## trigonal MgCdZnO3 (magnesium cadmium zinc oxide) (space group P3m1, No. 156)
DFT-PBE results
remark: without LO-TO splitting
highest-frequency Γ mode without LO–TO splitting: 565 cm^-1

## tetragonal Bi1 In1 O2 S1 (space group I4mm, No. 107)
SevenNet-l3i5 (machine-learned potential) results
remark: without LO-TO splitting
highest-frequency Γ mode without LO–TO splitting: 504 cm^-1

## PtSi (space group Pnma), on the lattice of NiSi
DFT-PBEsol results
remark: without LO-TO splitting
highest-frequency Γ mode without LO–TO splitting: 535 cm^-1

## HfSiSe (space group P4/nmm), -1% biaxial strain in the (001) plane
DFT-PBEsol results
remark: without LO-TO splitting
highest-frequency Γ mode without LO–TO splitting: 341 cm^-1